Formula; System; Method; Force pulling the RuO back (at 146.07 fs) [eV/Å]; Force pulling the RuO back (at 200.06 fs) [eV/Å]
(101̄0) surface of ruthenium, initially bare, with 13.1 oxygen atoms added per square nanometer; recoil ejection of RuO from the surface, outward-normal kick to the whole RuO group incl. shared ligands, 8 Ru-Ru, 2 Ru-O and 2 O-Ru bonds to the surface, Ru 1.59 Å below the highest atom, 0.92 nm² cell, 0 K, single trajectory at 10.74 eV recoil; r2SCAN molecular dynamics; 1.22; 0.66